Calculated properties

Calculations on ordered Hf₀.₅Ti₀.₅O₂ [P4̄m2, No. 115] with PBE+U yield a computed direct band gap of 2.901 eV.